DFT results

We ran HSE on a random mixed crystal of ZrS0.125O1.875 (No. 14) and found that its calculated E_gap with SO coupling is 3.46 eV.
When a random alloy of YNiSb0.743Bi0.257 (F-43m) is calculated with HSE, the calculated E_gap with SO coupling is 0.36 eV and the calculated bandgap bowing coefficient b is 0.01 eV.
We ran HSE on a random mixed crystal of YAs0.75V0.25O4 (No. 141) and found that its calculated E_gap with SO coupling is 5.24 eV.
We ran HSE on a random mixed crystal of AgGa0.375In0.625Se2 (No. 122) and found that its calculated E_gap with SO coupling is 1.05 eV and its calculated bandgap bowing coefficient b is 0.13 eV.
We ran HSE on a random mixed crystal of Mg0.371Hg0.629Te (No. 216) and found that its calculated E_gap with SO coupling is 0.81 eV and its calculated bandgap bowing coefficient b is 0.50 eV.
When a random mixed crystal of ZrSi0.35Ge0.65O4 (No. 88) is calculated with HSE, the calculated E_gap with SO coupling is 5.85 eV, the calculated lowest direct bandgap is 6.09 eV and the calculated bandgap bowing coefficient b is 0.16 eV.
We ran r²SCAN on Sc2Hf3N4 (P-3m1) and found that its calculated E_gap with SO coupling is 0.00 eV.